Ba2Pt6GaAs [R-3m]
functional: r²SCAN
remark: metallic, and in good metals electrons carry most of the heat
ratio of bulk modulus to shear modulus: 4.10
longitudinal wave velocity: 3.53 km/s
transverse speed of sound: 1.52 km/s
mean sound velocity vm: 1.71 km/s
Debye temperature θD: 182 K
minimum lattice contribution to the thermal conductivity: 0.47 W/m·K

Y2MnPt3Si4 [P-4m2]
functional: r²SCAN
remark: metallic, and in good metals electrons carry most of the heat
ratio of bulk modulus to shear modulus: 2.38
longitudinal wave velocity: 5.03 km/s
transverse speed of sound: 2.61 km/s
mean sound velocity vm: 2.92 km/s
Debye temperature θD: 338 K
minimum lattice contribution to the thermal conductivity: 0.86 W/m·K